Simulation summary

Within r2SCAN (on a learned potential's structures, which DFT didn't relax again where its forces were small, with any size correction from that potential's own relaxations), GdO4Pa (space group R-3m) is found to have a 3D migration barrier of interstitial H of 0.74 eV. Ac4Al3CrO12 (space group Im-3m) (ion: H, by: interstitial, directions: 3) was studied in r2SCAN (on a learned potential's structures, which DFT didn't relax again where its forces were small, with any size correction from that potential's own relaxations), where its 3D migration barrier of interstitial H equals 0.24 eV.